compound; space group; case; theory; remark; surface energy σ [J m⁻²]
KCaBrI2; P21/m; (010) surface, 6.9 Å film; DFT (PBEsol); -; 0.2
LaBrI2; P21/m; (001) surface, 15.0 Å film; hybrid DFT (HSE06); -; 0.0
BaPd₂Au(11-20) surface; R-3m, No. 166; 6.9 Å film; DFT (PBEsol); -; 1.0
CsMgBr₃(10-10) surface; P6₃/mmc, No. 194; 6.5 Å film; PBEsol+D3(BJ); -; 0.3
La4HfAs5; I4; (100) surface, 9.4 Å film; HISS; doubtful: it includes the strain energy of another functional's geometry; 1.0
ZrCoSi(100) surface; Pnma, No. 62; 16.0 Å film; DFT (r2SCAN); -; 2.4
TiRh₈(110) surface; I4/mmm, No. 139; 17.1 Å film; DFT (PBEsol); -; 2.6
Mg2Sn2GeO8; C2/m; (100) surface, 5.0 Å film; DFT (LDA); doubtful: it includes the strain energy of another functional's geometry; 0.8
SnHgS₂(100) surface; P-1, No. 2; 7.5 Å film; DFT (r2SCAN); -; 0.2
CoPdP(100) surface; P4/nmm, No. 129; 5.3 Å film; hybrid DFT (HSE06); doubtful: it includes the strain energy of another functional's geometry; 1.9
BaZnInGa2; Imm2; (100) surface, 11.3 Å film; DFT (LDA); doubtful: it includes the strain energy of another functional's geometry; 0.9
Sc₄FeGa₃(110) surface; P4/mmm, No. 123; 4.5 Å film; DFT (r2SCAN); -; 1.4
BaAgI₃(001) surface; C2/m, No. 12; 5.1 Å film; DFT (r2SCAN); -; 0.1
Ta₆W₅Al(001) surface; Immm, No. 71; 20.5 Å film; r2SCAN+rVV10; -; 3.5
TiRu₃P₂(010) surface; Pmc2₁, No. 26; 20.4 Å film; PET-MAD-S 1.6 (machine-learned potential); -; 2.4
CaAuAl(10-10) surface; P-62m, No. 189; 6.2 Å film; SOGGA; -; 1.0
HfRuSi; Pnma; (100) surface, 15.9 Å film; PET-OMAD-S (machine-learned potential); -; 2.6
Ca₂RhAl₃(10-10) surface; P6₃/mmc, No. 194; 9.6 Å film; hybrid DFT (HSE06); doubtful: it includes the strain energy of another functional's geometry; 0.9
PdSe2; Pa-3; (010) surface, 15.0 Å film; vdW-DF-cx; doubtful: it includes the strain energy of another functional's geometry; 0.5
Y4CTe2; C2/m; (001) surface, 21.8 Å film; DFT (LDA); doubtful: it includes the strain energy of another functional's geometry; 0.6
ZrNi₄P₂(001) surface; P4₂/mnm, No. 136; 5.3 Å film; DFT (PBEsol); -; 2.3
BeO(0001) surface; P6₃/m, No. 176; 8.3 Å film; Tersoff (force field); -; 0.6
rock-salt InSe; Fm-3m; (001) surface, 8.7 Å film; HSE12s; doubtful: it includes the strain energy of another functional's geometry; 0.2
PdNiZnIn(110) surface; F-43m, No. 216; 8.7 Å film; GAM; -; 1.1
PoSe₃(001) surface; Im-3m, No. 229; 11.7 Å film; DFT (PBEsol); -; 0.2
Au₈Ag₃Al₂(010) surface; Cmmm, No. 65; 14.9 Å film; DFT (LDA); doubtful: it includes the strain energy of another functional's geometry; 1.5
LaCu2; I41/amd; (110) surface, 12.7 Å film; r2SCAN+SOC; doubtful: it includes the strain energy of another functional's geometry; 1.0
NaSe(11-20) surface; P6₃/mmc, No. 194; 7.0 Å film; hybrid DFT (HSE06); -; 0.3
MgRh₃In₂(110) surface; P4/mmm, No. 123; 6.7 Å film; TM; doubtful: it includes the strain energy of another functional's geometry; 1.8
Zn₂ZrGe₂(001) surface; Cmcm, No. 63; 3.8 Å film; r2SCAN+SOC; doubtful: it includes the strain energy of another functional's geometry; 1.2
Ag2HgSiS3Se; Cm; (010) surface, 7.9 Å film; DFT (PBEsol); -; 0.3
Hf₃PtAl₃Ge₂(10-10) surface; P-62m, No. 189; 5.9 Å film; hybrid DFT (HSE06); doubtful: it includes the strain energy of another functional's geometry; 1.4